DFT results

Q: What does DD-PBE0 on HSE06 geometries give for K on Zn's site in wurtzite ZnO [P63mc] (charge 0, spin 1/2, about Cs symmetry, nucleus: K with 5 O at 2.39 to 3.16 Å, part of the defect, 2.39 Å from the atom with the most spin)?
A: The quadrupole coupling eQVzz/h of ³⁹K is 4.47 MHz and the net spin on the atom (in its Voronoi cell) is 0.023 electrons.